Calculated properties

Compound	Space group	Case	Functional	Remark	Result
tetragonal CdPb₄Se₅	I4/mmm, no. 139	-	PBEsol	-	computed E_gap 0.17 eV
tetragonal In₂MgN₄Sn	I4̄2m, no. 121	fixed MgIn₂GeN₄ cell	r²SCAN	-	computed minimum direct band gap 0.988 eV
La2OsRhSi4	Amm2	-2% uniaxial strain along [100]	PBEsol	-	mean density of states in a window of roughly ±0.2 eV centred on EF 0.444 states/eV per atom; ΔE vs. the undeformed cell 4.261 meV per atom; uniaxial stress σ (positive in tension) -3.468 GPa
orthorhombic FeLuSi	Cmcm, no. 63	-	HSE06	doubtful: it relaxed to a cell whose proportions differ from the given one's by over 8%	formation enthalpy -0.48 eV atom⁻¹
tetragonal Co₂Mn₂Y	I4/mmm, no. 139	biaxially strained by +1% in the (110) plane, cell otherwise fixed	r²SCAN	doubtful	computed E_gap 0.00 eV
CoO₂Pt delafossite	-	-1% uniaxial strain parallel to [11̄00]	PBEsol	-	volume per atom 10.0 Å3/atom
orthorhombic Hf₃OPd	Cmcm, no. 63	-	HSE06	-	volume per atom 16.5 Å3/atom
double perovskite Ba₂CdO₆W	Fm3̄m, no. 225	-	AM05	-	volume per atom 14.5 Å3/atom